First-principles data

| Formula | Space group | System | Method | Remark | Result |
|---|---|---|---|---|---|
| a shorted capacitor of polar (Pca21) Hf0.5Zr0.5O2 (111) between Ru(0001) electrodes | - | 6 cation planes thick, ordered alloy, hcp Ru strained to fit the film, abrupt single-domain model, polarization counted from cubic fluorite, with 1/2 O removed and 1/2 N added for each outermost cation at its top interface, at the top electrode | r2SCAN+rVV10 | this method missed its lab check; includes any change in the interface's bonding | change in the electron barrier on polarization switching (pointing away from the electrode minus toward it) 0.04 eV; change in the electron barrier on polarization switching (pointing away from the electrode minus toward it, scaled to a thick film) 0.04 eV; effective screening length 0.006 Å |
| single K atom on freestanding 1H-MoS2 monolayer with two adjacent S column vacancies (four S atoms missing) | - | - | HSE06+rVV10 on r2SCAN+rVV10 geometries | not checked against measurements | barrier to pass through the sheet from where it lands 4.79 eV |
| bare CoSi2(111), ending in a Si-Co-Si trilayer | - | reaction MoO2Cl2 → MoOCl2* + O*, 1.10 nm² cell, gas at 10 Pa | transition-state theory on optB88-vdW//r2SCAN+rVV10 | r2SCAN+rVV10 missed its lab check on sticking probabilities; a higher saddle may lie on the way; other bonds change too; the adsorbed molecule has a nearly broken bond; with estimated vibrations | log10 of the rate constant of the reaction from the adsorbed state in s⁻¹ (250 °C) 5.4 |
| otherwise H-covered Si(110) | - | reaction GeH3* + H* → GeH2* + H2(g) (elimination from an adsorbed fragment; the group's H leaves with the other site's H) at two bonded surface atoms (Si-GeH3 and Si-H), 1.25 nm² cell | HSE06-D3(BJ)//r2SCAN+rVV10 with a ωB97M-V cluster correction | not checked against measurements; the path's product lies well above the lowest | reaction energy (to the separated products) 2.53 eV; reaction energy (to the adsorbed products, before desorption) 2.46 eV; desorption energy of the gaseous product 0.07 eV |
| CN/Ir(111) | - | simulation cell of 1.03 nm² in the surface plane | RPBE//rev-vdW-DF2 | - | mean formation energy per adsorbate (9.7 per nm², against CH4(g), NH3(g) and H2(g)) 3.48 eV; mean formation energy per adsorbate (10.7 per nm², against CH4(g), NH3(g) and H2(g)) 3.55 eV; mean formation energy per adsorbate (11.6 per nm², against CH4(g), NH3(g) and H2(g)) 3.65 eV; mean formation energy per adsorbate (15.5 per nm², against CH4(g), NH3(g) and H2(g)) 4.12 eV |
| bare W(110) | - | surface W atom (bonded to H and 10 W, and to Si of the adsorbate; 0.1 Å above the adsorbate-free surface's top heavy atom) beside reacted SiH(NMe2)3 (split into C6H18N3Si (on W) and H (on W)), coverage 0.88 per nm² | r2SCAN+rVV10 | other products may be lower | bond length W-H 1.77 Å; shortest bond length W-W 2.73 Å; longest bond length W-W 3.18 Å; bond length W-Si (to the adsorbate) 2.61 Å |
| H interstitial in amorphous Ga-Zn-O (Ga:Zn = 5:1) | - | q = -1, hydroxyl site: O coordinated by Ga (1.89 Å), Ga (2.10 Å), next O 2.25 Å away from H | DFT (r2SCAN) | a learned potential made the glass; this method's wavenumbers just missed their lab check | harmonic O-H stretch wavenumber 3727 cm-1; O-H bond length 0.967 Å; Bader charge of H 0.59 e |
| the reaction Mo((CH3)3CNH)((CH3)3CN)(NH2)* → Mo((CH3)3CNH)((CH3)3CN)(NH)* + H* on Mo/N-terminated β-Mo2N(001) | - | - | r2SCAN+rVV10//rev-vdW-DF2 | the same calculation in rev-vdW-DF2 missed its lab check; the program warned about an electronic state | activation barrier from the adsorbed reactant 1.31 eV |
| (0001) surface of β-Si3N4 with 6.0 NH2 nm⁻² and 6.0 NH nm⁻² | - | etch step (*N)2(*NH)Si(NH2) + HF(g) → (*N)2(*NH)SiF + NH3(g) (HF replacing NH2, with a neighbouring group of the surface as the proton's relay), lateral cell area of 1.50 nm² | RPBE//r2SCAN+rVV10 | r2SCAN+rVV10 missed its lab check on barriers; a higher saddle may lie on the way; the saddle covers only a later part of the step; the saddle covers only part of the step | reverse barrier (from the adsorbed products) 2.41 eV |
| pair of neutral Sc and Cu atoms in vacuum | - | lowest electronic state found, relative to the separated-atom limit | scalar-relativistic LDA | not checked against measurements | interaction energy (1.8 Å apart) -0.743 eV; interaction energy (2 Å apart) -1.950 eV; interaction energy (2.2 Å apart) -2.402 eV |
| non-crystalline Ta2O5 with 4.7 surface OH groups per square nanometer | - | reaction O-H* + MoO2Br2 → O-MoO2Br* + HBr, at a gas pressure of 10 Pa, in a 1.27 nm² simulation cell | transition-state theory on HSE06-D3(BJ)//r2SCAN+rVV10 | r2SCAN+rVV10 missed its lab check on sticking probabilities; a lower path may exist; one patch of a glass that a learned potential made; the slab has a lower form; with estimated vibrations | log10 of the reaction probability per collision (250 °C) 0.0 |
| alpha-quartz SiO2 | P3221 | C on O's site, charge 0, spin 1, about C1 symmetry, nucleus: Si with 3 O at 1.61 to 1.62 Å and 1 C at 1.79 Å, 1.79 Å from the atom with the most spin, the higher in isotropic coupling's size of 2 such | hybrid DFT (HSE06) | the isotropic part lacks core polarization | principal ²⁹Si hyperfine value (smallest in size) 27.7 MHz; principal ²⁹Si hyperfine value (middle in size) 30.6 MHz; principal ²⁹Si hyperfine value (largest in size) 34.6 MHz |
| thermal atomic layer deposition of rhodium from [Rh(acac)(cod)] and HCOOH on the Rh(111) surface | - | doses: 10 Pa for 2 s then 100 Pa for 10 s, with 5 s purges, acac: acetylacetonate, cod: 1,5-cyclooctadiene | a mean-field microkinetic model on rev-vdW-DF2 (worse than guessing on published processes) | this model missed its lab check; the model has no sink for the precursor's carbon, so any that stays limits growth; no growth of Rh, with solid C favoured; that may be false, as this functional puts deposition too far uphill | net Rh growth per cycle (100 °C) 0.00 atoms/nm²; net Rh growth per cycle (200 °C) 0.00 atoms/nm²; net Rh growth per cycle (300 °C) 0.00 atoms/nm²; net Rh growth per cycle (400 °C) 0.12 atoms/nm² |
| non-crystalline Al2O3 carrying 7.2 OH per nm² of surface | - | surface Al atom (bonded to 5 O, and to O of the adsorbate; 1.8 Å below the adsorbate-free surface's top heavy atom) beside intact adsorbed Hf(OMe)4, coverage 0.90 × 10¹⁴ cm⁻² | r2SCAN ΔSCF on r2SCAN+rVV10 geometries | its lab check passed, but had no case like this; one small patch, and a learned potential made the glass; the surface is metastable, as it has a lower form; partly dissociated, with a bond stretched by over 18%; a bond of the surface opens | core-level Al 2p3/2 binding-energy shift (relative to the substrate's own line) 0.54 eV; initial-state part of the Al 2p3/2 shift (relative to the substrate's own line) 0.50 eV; final-state (screening) part of the Al 2p3/2 shift (relative to the substrate's own line) 0.04 eV |
| amorphous mixed oxide of indium, gallium and zinc in the atomic proportions 2:1:1 | - | In atom (bonded to 6 O at 2.05 to 2.45 Å), pristine structure from quench run 3 | HSE06 on r2SCAN geometries | such values missed their lab check, which had only other elements; a learned potential made the glass | quadrupole coupling C_Q of ¹¹⁵In 332 MHz |
| bixbyite In2O3 | Ia-3 | interstitial F, charge -1, no free-carrier scattering, 1e20 defects/cm³ | r2SCAN + T-matrix and Boltzmann transport | this method missed its lab check on dopants that give free carriers; the defect's scattering is probably a little low | mean phonon-defect scattering rate (0.5 THz) 0.031 ns⁻¹; mean phonon-defect scattering rate (1 THz) 0.40 ns⁻¹; mean phonon-defect scattering rate (1.5 THz) 1.7 ns⁻¹; mean phonon-defect scattering rate (2 THz) 4.9 ns⁻¹; mean phonon-defect scattering rate (3 THz) 22 ns⁻¹; mean phonon-defect scattering rate (4 THz) 32 ns⁻¹ |
| the reaction Mo(CO)* → Mo* + CO* on Si-terminated Mo3Si(110) | - | - | rev-vdW-DF2 | this method puts whole depositions too far uphill | reaction energy (each species adsorbed separately) 0.11 eV |
| amorphous mixed oxide of indium, gallium and zinc in the atomic proportions 4:2:3 | - | O atom (bonded to 1 In, 1 Ga and 1 Zn; 2.64 Å from the defect) at interstitial H (charge -1; as a hydroxyl; nearest metals Ga at 2.2 Å, Zn at 2.2 Å, Ga at 2.5 Å, Zn at 2.6 Å and In at 3.1 Å) | LAK on r2SCAN geometries | such values missed their lab check; a learned potential made the glass; metals trap two of the electrons, and in HSE06 such forms are almost never as stable as charge +1; includes a lasting rearrangement of the glass | quadrupole coupling C_Q of ¹⁷O 4.12 MHz |
| a shorted capacitor of tetragonal (P4mm) BaTiO3 (001) between TiN(001) electrodes | - | 16 cation planes thick, ending in TiO2 below and BaO above, rock-salt TiN strained to fit the film, abrupt single-domain model, polarized away from the top interface | r2SCAN+rVV10 | the same calculation in HSE06 missed its lab check; the electrode is strained by up to 6.1%; carriers spilled into the film in r2SCAN+rVV10, so barriers and fields reflect a pinned band edge, not the interface; rough, as the potential in the film isn't linear | electron barrier (interface that the polarization points away from) -0.49 eV; electron barrier (interface that the polarization points toward) -0.07 eV; hole barrier (interface that the polarization points away from) 2.72 eV; hole barrier (interface that the polarization points toward) 2.30 eV |
| MgO | Fm-3m | interstitial Cu, charge +1, no free-carrier scattering, 1e20 defects/cm³ | r2SCAN + T-matrix and Boltzmann transport | this method missed its lab check on dopants that give free carriers; the defect's scattering is probably a little low; may not be converged in the phonon mesh; rough, as an atom is too loosely held to be harmonic | lattice thermal conductivity at 200 K 44.6 W/(m K); lattice thermal conductivity at 400 K 26.8 W/(m K); lattice thermal conductivity at 600 K 18.6 W/(m K) |
| aqueous oxidation of the Si-H bond of Si(OSiH3)3-H (a cluster model of silicon's native oxide) by HOCl | - | explicit solvation by 3 extra waters, 1 molar etchant, oxidation in more than one elementary step | ωB97M-V/SMD//B3LYP-D4 | this method missed its lab check | gas-phase electronic part of the Gibbs energy barrier at 25 °C 107.6 kJ/mol; continuum solvation part of the Gibbs energy barrier at 25 °C -46.7 kJ/mol; zero-point part of the Gibbs energy barrier at 25 °C 1.9 kJ/mol; thermal enthalpy part of the Gibbs energy barrier at 25 °C -3.1 kJ/mol; entropic (-TΔS) part of the Gibbs energy barrier at 25 °C 64.1 kJ/mol |
| C2H6(a) → C2H5(a) + H(a) on the Al-terminated (100) face of RuAl | - | - | rev-vdW-DF2 | this method missed its lab check | activation barrier from the adsorbed reactant 1.40 eV; energy of the transition state relative to the gas-phase reactant 1.20 eV |
| Cl interstitial in amorphous In-Ga-O (In:Ga = 3:1) | - | averaged over sites, Fermi level at E_C, chemical potential from ½Cl2 | DFT (r2SCAN) | a learned potential made the glass; not checked against measurements | formation energy (charge -1) 0.01 eV |
| clean Co(0001) | - | etch step Cl2(g) → 2 Cl (each on 3 Co) (Cl2 breaking its Cl-Cl bond), lateral cell area of 0.84 nm² | r2SCAN+rVV10 | not checked against measurements; no saddle was found | activation barrier (from the start of the path) 0.00 eV |